Formula & System & Functional & d_min(P-Cu) [Å] & Bader-analysis charge state of the phosphorus solute (negative = electrons gained) [e] & Increase in normal expansion over the pure, solute-free grain boundary [Å] \\
\hline
P at the Σ17 (410)[001] symmetric tilt grain boundary in fcc Cu & substituting for Cu, 1.26 solute atoms per nm² & r²SCAN & 2.26 & -0.56 & -0.01 \\